## NaAsF₄ [Pmn2₁]
DFT (PBEsol) results
volume per atom: 12.1 Å3/atom

## GaBP₂ [Aem2]
rev-vdW-DF2 results
volume per atom: 19.5 Å3/atom